Relaxed structures from a DFT study of the aqueous equilibrium [Hf(OH)2(H2O)6]²⁺ + C10H16N2O8 ⇌ [Hf(C10H14N2O8)(H2O)2]²⁺ + 6 H2O; ligand, in any protonation state: ethylenediaminetetraacetate

They can include metastable forms and fragments. Learned potentials proposed many of the starting structures.

A dissolved species (10 C, 20 H, 1 Hf, 2 N and 11 O atoms, charge +2, singlet), relaxed in B3LYP-D4 in a continuum of water:
44
pbc="F F F"
Hf 0.763 1.576 -2.107
O -1.211 1.599 -1.452
C -2.126 1.943 -0.601
O -3.308 2.087 -0.884
C -1.656 2.251 0.822
N -0.499 1.396 1.271
C 0.62 2.199 1.86
C 1.436 2.971 0.822
O 1.277 2.652 -0.422
O 2.217 3.825 1.219
C -0.947 0.266 2.177
C 0.01 -0.911 2.164
N -0.191 -1.834 0.97
C 1.111 -2.253 0.353
C 1.666 -1.156 -0.546
O 0.848 -0.205 -0.828
O 2.82 -1.253 -0.975
C -1.075 -2.989 1.307
C -1.74 -3.51 0.049
O -1.77 -2.884 -0.99
O -2.302 -4.69 0.244
H -2.48 2.136 1.534
H -1.341 3.303 0.83
H 1.312 1.518 2.373
H 0.199 2.888 2.603
H -1.02 0.673 3.192
H -1.952 -0.036 1.853
H 1.058 -0.591 2.163
H -0.145 -1.513 3.066
H 0.941 -3.14 -0.271
H 1.818 -2.517 1.149
H -0.492 -3.763 1.821
H -1.869 -2.636 1.981
O 0.205 0.052 -3.61
O 2.871 0.997 -2.371
O 0.791 2.944 -3.457
H 0.197 -0.904 -3.436
H 3.079 0.115 -1.944
H 0.865 3.539 -4.21
H -0.108 0.935 0.433
H -0.686 -1.32 0.219
H 0.288 0.186 -4.569
H 3.302 1.036 -3.241
H -2.774 -4.982 -0.561

A dissolved species (10 C, 18 H, 1 Hf, 2 N and 10 O atoms, charge +2, singlet), relaxed in B3LYP-D4 in a continuum of water:
41
pbc="F F F"
Hf 0.415 -1.081 -0.151
O 0.188 -1.621 2.017
C -0.294 -0.857 2.867
O -0.299 -1.126 4.134
C -0.871 0.467 2.463
N -1.177 0.441 1.019
C -2.525 -0.155 0.801
C -2.62 -0.87 -0.534
O -1.47 -1.271 -1.005
O -3.692 -1.087 -1.081
C -1.111 1.819 0.443
C -0.925 1.785 -1.059
N 0.299 1.015 -1.434
C 0.276 0.63 -2.865
C 1.132 -0.609 -3.089
O 1.561 -0.909 -4.194
O 1.32 -1.331 -2.015
C 1.523 1.805 -1.152
C 2.038 1.498 0.218
O 1.685 0.461 0.803
O 2.881 2.338 0.726
H -0.09 1.215 2.671
H -1.745 0.721 3.082
H -3.313 0.606 0.895
H -2.712 -0.925 1.565
H -2.033 2.369 0.685
H -0.289 2.357 0.932
H -0.851 2.816 -1.439
H -1.784 1.321 -1.557
H -0.751 0.355 -3.145
H 0.598 1.454 -3.518
H 2.333 1.518 -1.842
H 1.358 2.886 -1.277
O 2.39 -2.087 0.358
O -0.031 -3.285 -0.231
H 0.148 -1.977 4.325
H 3.212 2.038 1.598
H 2.75 -2.757 -0.247
H 2.555 -2.404 1.261
H -0.729 -3.589 -0.835
H 0.652 -3.975 -0.198

A dissolved species (10 C, 20 H, 1 Hf, 2 N and 11 O atoms, charge +2, singlet), relaxed in B3LYP-D4 in a continuum of water:
44
pbc="F F F"
Hf 0.721 -0.637 0.544
O 0.38 0.519 2.511
C -0.574 1.277 2.69
O -0.762 1.936 3.8
C -1.571 1.543 1.605
N -1.546 0.478 0.576
C -2.52 -0.593 0.923
C -1.923 -1.642 1.843
O -0.638 -1.753 1.776
O -2.641 -2.35 2.549
C -1.908 1.068 -0.748
C -1.442 0.183 -1.875
N 0.035 -0.034 -1.851
C 0.333 -1.201 -2.707
C 0.121 -2.479 -1.912
O 0.183 -2.33 -0.624
O -0.053 -3.56 -2.469
C 0.758 1.173 -2.286
C 1.089 2.012 -1.093
O 1.071 1.521 0.046
O 1.421 3.244 -1.321
H -2.576 1.689 2.028
H -1.262 2.5 1.158
H -2.8 -1.134 0.008
H -3.437 -0.166 1.353
H -2.999 1.205 -0.813
H -1.467 2.069 -0.818
H -1.924 -0.801 -1.814
H -1.731 0.627 -2.841
H -0.285 -1.206 -3.617
H 1.387 -1.181 -3.016
H 0.201 1.763 -3.031
H 1.723 0.898 -2.738
O 1.841 -2.242 1.694
O 2.555 -0.964 -0.789
O 2.751 0.192 1.492
H 2.809 -1.855 -1.081
H 1.28 -2.989 1.964
H 3.003 -0.225 2.333
H -0.042 1.766 4.441
H 3.347 -0.573 -0.38
H 2.662 -2.613 1.33
H 1.675 3.711 -0.498
H 2.754 1.15 1.656

A dissolved species (10 C, 18 H, 1 Hf, 2 N and 10 O atoms, charge +2, singlet), relaxed in B3LYP-D4 in a continuum of water:
41
pbc="F F F"
Hf -1.048 0.203 -0.52
O -0.774 -1.573 0.77
C 0.05 -2.47 0.528
O 0.128 -3.559 1.223
C 0.986 -2.343 -0.63
N 1.066 -0.933 -1.087
C 1.174 -0.896 -2.565
C -0.205 -1.025 -3.194
O -1.19 -0.694 -2.399
O -0.357 -1.371 -4.357
C 2.213 -0.232 -0.438
C 1.904 0.091 1.008
N 0.663 0.915 1.136
C 0.946 2.343 0.814
C 0.823 2.621 -0.673
O 1.37 3.577 -1.203
O 0.049 1.782 -1.308
C 0.111 0.814 2.504
C -1.372 1.029 2.455
O -1.998 0.889 1.393
O -1.948 1.326 3.577
H 1.976 -2.755 -0.379
H 0.565 -2.982 -1.423
H 1.568 0.084 -2.869
H 1.855 -1.67 -2.947
H 2.426 0.674 -1.015
H 3.115 -0.862 -0.485
H 2.756 0.626 1.454
H 1.77 -0.827 1.594
H 0.194 2.983 1.3
H 1.934 2.643 1.19
H 0.255 -0.204 2.896
H 0.589 1.511 3.209
O -3.094 -0.804 -0.493
O -2.553 1.684 -1.276
H -0.551 -3.59 1.929
H -2.921 1.388 3.478
H -3.434 -1.145 0.352
H -3.233 -1.504 -1.153
H -3.49 1.631 -1.027
H -2.318 2.623 -1.368

A dissolved species with 12 outer waters (10 C, 42 H, 1 Hf, 2 N and 22 O atoms, charge +2, singlet), relaxed in B3LYP-D4 in a continuum of water:
77
pbc="F F F"
Hf -0.296 0.438 -0.407
O -0.715 -0.283 1.626
C -1.183 0.416 2.55
O -1.213 0.007 3.764
C -1.695 1.796 2.236
N -1.951 1.886 0.782
C -3.286 1.311 0.468
C -3.314 0.659 -0.902
O -2.148 0.411 -1.407
O -4.372 0.343 -1.444
C -1.85 3.293 0.293
C -1.601 3.358 -1.204
N -0.362 2.619 -1.584
C -0.318 2.31 -3.031
C 0.563 1.091 -3.268
O 1.04 0.829 -4.373
O 0.731 0.332 -2.231
C 0.843 3.392 -1.2
C 1.275 3.034 0.191
O 0.905 1.934 0.665
O 2.03 3.849 0.815
H -0.895 2.495 2.521
H -2.58 2.035 2.843
H -4.079 2.069 0.555
H -3.519 0.509 1.184
H -2.777 3.839 0.527
H -1.046 3.793 0.846
H -1.516 4.414 -1.505
H -2.439 2.931 -1.765
H -1.327 2.04 -3.373
H 0.027 3.166 -3.63
H 1.69 3.122 -1.85
H 0.686 4.476 -1.299
O 1.553 -0.634 0.225
O -0.768 -1.71 -0.782
H -0.798 -0.956 3.83
H 2.335 3.496 1.798
H 2.313 -0.756 -0.413
H 1.562 -1.41 0.852
H -1.656 -1.918 -1.206
H -0.091 -2.263 -1.27
O -0.271 -2.341 3.765
H -0.097 -2.779 4.613
H 0.556 -2.431 3.217
O 2.774 3.065 3.033
H 2.671 2.069 3.04
H 2.193 3.401 3.734
O 4.169 1.812 -1.079
H 3.978 0.858 -1.218
H 4.002 1.958 -0.136
O 0.929 -3.244 -2.145
H 1.467 -2.689 -2.761
H 0.398 -3.816 -2.721
O 0.973 -4.635 0.386
H 0.053 -4.438 0.664
H 1.059 -4.21 -0.492
O 3.579 -0.896 -1.458
H 3.247 -1.17 -2.35
H 4.265 -1.537 -1.216
O -3.117 -2.428 -1.802
H -3.529 -2.912 -1.044
H -3.666 -1.633 -1.921
O -1.445 -3.482 1.344
H -1.211 -3.178 2.243
H -1.193 -2.74 0.753
O 1.751 -2.619 1.99
H 1.583 -3.439 1.45
H 2.669 -2.674 2.296
O 2.4 -1.588 -3.817
H 2.886 -1.935 -4.58
H 1.937 -0.773 -4.127
O -4.026 -3.702 0.457
H -3.136 -3.702 0.887
H -4.261 -4.637 0.353
O 2.556 0.417 2.849
H 2.222 0.265 1.944
H 1.882 0.023 3.424

A dissolved species with 12 outer waters (10 C, 42 H, 1 Hf, 2 N and 22 O atoms, charge +2, singlet), relaxed in B3LYP-D4 in a continuum of water:
77
pbc="F F F"
Hf -0.686 -0.176 -1.285
O -1.298 -0.376 0.815
C -1.611 0.581 1.557
O -1.616 0.482 2.833
C -1.935 1.914 0.945
N -2.094 1.763 -0.517
C -3.496 1.391 -0.843
C -3.588 0.436 -2.018
O -2.464 -0.1 -2.381
O -4.667 0.152 -2.533
C -1.681 3.01 -1.226
C -1.307 2.744 -2.67
N -0.203 1.746 -2.777
C -0.098 1.22 -4.159
C 0.44 -0.202 -4.149
O 0.946 -0.716 -5.148
O 0.279 -0.834 -3.033
C 1.095 2.337 -2.359
C 1.361 2.074 -0.905
O 0.68 1.204 -0.316
O 2.297 2.713 -0.316
H -1.078 2.566 1.166
H -2.817 2.361 1.429
H -4.114 2.283 -1.028
H -3.943 0.858 0.009
H -2.497 3.748 -1.195
H -0.838 3.452 -0.682
H -1.004 3.691 -3.144
H -2.165 2.358 -3.232
H -1.105 1.163 -4.596
H 0.512 1.869 -4.804
H 1.921 1.856 -2.905
H 1.145 3.416 -2.573
O 1.075 -1.36 -0.534
O -1.437 -2.286 -1.171
H -1.156 -0.457 3.134
H 2.419 2.35 0.683
H 1.134 -2.304 -0.826
H 1.361 -1.273 0.422
H -2.318 -2.488 -1.602
H -0.776 -2.966 -1.47
O -0.427 -1.601 3.377
H -0.817 -2.362 2.872
H -0.289 -1.822 4.337
O 1.83 -0.936 1.959
H 1.062 -1.183 2.533
H 2.564 -1.502 2.244
O 2.436 1.769 1.989
H 2.249 0.798 1.954
H 3.189 1.88 2.626
O 2.137 0.158 5.188
H 1.507 0.842 4.844
H 2.334 -0.387 4.41
O 0.737 -3.721 -1.786
H 1.052 -3.639 -2.725
H 0.905 -4.634 -1.511
O 4.181 1.926 4.063
H 5.049 1.501 3.994
H 3.646 1.324 4.621
O -3.795 -2.802 -2.32
H -4.426 -3.27 -1.75
H -4.23 -1.956 -2.535
O 0.186 -1.72 5.978
H 0.921 -1.074 5.861
H 0.601 -2.514 6.349
O -1.504 -3.363 1.624
H -1.479 -2.93 0.747
H -1.095 -4.231 1.486
O 3.392 -0.324 -1.897
H 4.093 -0.362 -1.231
H 2.595 -0.647 -1.431
O 1.527 -3.396 -4.378
H 1.364 -2.47 -4.67
H 2.473 -3.544 -4.529
O 0.55 2.122 4.071
H -0.294 1.736 3.78
H 1.102 2.137 3.259
